CaSn₂F₆ in P-1 was studied in r²SCAN+rVV10, where its ratio of bulk to shear moduli (K/G) equals 1.69, its longitudinal wave velocity equals 3.34 km/s, its sound velocity vT (shear mode) equals 1.92 km/s, its Debye sound velocity vD equals 2.13 km/s, its Debye temperature (ΘD) equals 252 K and its glass limit of κ_lat equals 0.63 W m⁻¹ K⁻¹.